Computed values

Within DFT (LDA), the (100) facet of Al2GaPSb2 in Imm2, orthorhombic (film thickness 8.4 Å) (remark: doubtful: it includes the strain energy of another functional's geometry) is found to have a γ_surf of 0.70 J/m^2.
Within PET-MAD-S 1.6 (machine-learned potential), the (10-10) facet of In3RuY2 in P63/mmc, hexagonal (film thickness 15.0 Å) is found to have a γ_surf of 1.11 J/m^2.
The (110) facet of Ni8Hf in I4/mmm, tetragonal (film thickness 10.7 Å) was studied in DFT-PBEsol, where its γ_surf equals 2.60 J/m^2.
The (110) facet of ZnAgY4 in P4/mmm, tetragonal (film thickness 5.0 Å) was studied in PET-OMAD-S (machine-learned potential), where its γ_surf equals 0.89 J/m^2.
The (010) facet of ordered Sc0.5Ga0.25Al0.25N in C2/m, monoclinic (film thickness 4.6 Å) was studied in MACE-MPA-0 (machine-learned potential), where its γ_surf equals 2.17 J/m^2.
The (010) facet of RuCs4O4 in C2/m, monoclinic (film thickness 9.9 Å) was studied in DFT (LDA) (remark: doubtful: it includes the strain energy of another functional's geometry), where its γ_surf equals 0.54 J/m^2.
Within HSEsol, the (010) facet of ordered Ga0.6Al0.4P in Imm2, orthorhombic (film thickness 9.6 Å) (remark: doubtful: it includes the strain energy of another functional's geometry) is found to have a γ_surf of 0.92 J/m^2.
Within optB88-vdW, the (10-10) facet of CuPt3Y2 in P63/mmc, hexagonal (film thickness 9.4 Å) (remark: doubtful: it includes the strain energy of another functional's geometry) is found to have a γ_surf of 1.75 J/m^2.
The (110) facet of CuAuSi in F-43m, cubic (film thickness 8.1 Å) was studied in DFT (LDA) (remark: doubtful: it includes the strain energy of another functional's geometry), where its γ_surf equals 1.09 J/m^2.
The (110) facet of PtRhMo in I4mm, tetragonal (film thickness 5.8 Å) was studied in BEEF-vdW (remark: doubtful: it includes the strain energy of another functional's geometry), where its γ_surf equals 2.50 J/m^2.
Within DFT-r2SCAN, the (100) facet of InAg4Au in Cmmm, orthorhombic (film thickness 8.2 Å) is found to have a γ_surf of 0.96 J/m^2.
Within DFT (LDA), the (010) facet of PdRb2O2 in Immm, orthorhombic (film thickness 12.3 Å) (remark: doubtful: it includes the strain energy of another functional's geometry) is found to have a γ_surf of 0.83 J/m^2.
Within PET-OMat-S (machine-learned potential), the (110) facet of Ni2MoTi3 in P4/mmm, tetragonal (film thickness 6.6 Å) is found to have a γ_surf of 1.98 J/m^2.
Within EAM (force field), the (100) facet of Al7Ag4 in C2/m, monoclinic (film thickness 9.1 Å) is found to have a γ_surf of 1.03 J/m^2.
Within BEEF-vdW, the (010) surface of Ti2Ru in Cmcm (13.2 Å film) (remark: doubtful: it includes the strain energy of another functional's geometry) is found to have a γ_surf of 2.38 J/m^2.
The (10-10) facet of Au3RhCa4 in R-3m, rhombohedral (film thickness 7.2 Å) was studied in MACE-MPA-0 (machine-learned potential), where its γ_surf equals 0.66 J/m^2.